DFT results

According to ωB97M-V//ωB97X-D3(BJ), gaseous Mo(NH2NH)Cp2Cl has a ΔEST (triplet minus singlet) of 43.7 kJ mol⁻¹.